r2SCAN+D3(BJ) run on HfSeTe (P3m1), neutral Se_Te defect, simulation box of 27 atoms finished: density of states within about 0.4 eV of the Fermi level = 0.113 states/eV per atom
PET-MAD-S 1.6 (machine-learned potential) run on (001)-oriented scheelite-type NaO4I surface (I41/a), 14.7 Å thin film finished: surface energy = 0.3 J/m2
MACE-MPA-0 (machine-learned potential) run on ordered W0.5Mo0.5 (Amm2) finished: volume = 16 Å³/atom
HSE03 run on (100)-oriented TiNbO4 surface (I-4m2), 7.8 Å thin film (remark: doubtful: this k-mesh is coarse for a metal) finished: work function = 3.8 eV
DFT (PBEsol) run on CrFe2 (P-3m1), (10-10) surface, 6.9 Å film finished: surface energy = 3.4 J/m2
DFT (PBEsol) run on Mn2Ba3O8 (R-3m), neutral V_O defect (5-fold site), 26-atom supercell, referenced to the pure elements finished: formation energy = 3.9 eV
DFT-LDA run on GeSb2Se4 (R3m), two-dimensional crystal, 2L (remark: doubtful) finished: work function = 5.6 eV
DFT (r2SCAN) run on (001)-oriented β-GaInO3 surface, 5.9 Å thin film finished: computed band gap = 1.2 eV [observed: bulk GaInO3 (β-Ga2O3 type, C2/m): band gap 3.3 eV (approximate)]
DFT (PBEsol) run on SrCo2As2 (I4/mmm), (101) surface, 11.1 Å film finished: density of states within about 0.2 eV of the Fermi level = 0.710 states/eV per atom, largest spin moment on one atom = 0.000 μB
DFT (PBE) run on (001)-oriented InCuAu surface (Cmcm), 6.8 Å thin film finished: computed band gap = 0.0 eV
DFT (r2SCAN) run on (110)-oriented B2 AlCo surface, 6.0 Å thin film finished: surface energy = 2.5 J/m2
PBE+D3(BJ) run on TaW3S7Se (P3m1), P_S defect (site 5 of 7), 14.3% P substitution finished: density of states within about 0.4 eV of the Fermi level = 0.280 states/eV per atom
HSE06@PBE run on ordered Ga0.75Al0.25P (Pmm2) finished: computed band gap = 2.3 eV
DFT-LDA run on (100)-oriented C54 TiSi2 surface, 7.1 Å thin film (remark: doubtful: it includes the strain energy of another functional's geometry) finished: surface energy = 2.5 J/m2
DFT (PBEsol) run on GeSi2N4 (Imma), Bi_Ge defect, 1/4 substitution finished: substitution energy = 6.1 eV
optB86b-vdW run on CsK4 (C2/m), (010) surface, 14.7 Å film finished: work function = 2.5 eV